Task: estimate the PBEsol result for a neutral vacancy on the Ga sublattice (site 1 of 4) in InGa4NAs4 (space group R3m) (40-atom cell, from the pure elements) (remark: doubtful).
Answer: defect formation enthalpy ΔHf 2.73 eV

Q: What does HSE06 give for the (100) MgCdO2 surface (space group Pmmn) (9.4 Å film)?
A: The calculated band gap is 1.57 eV.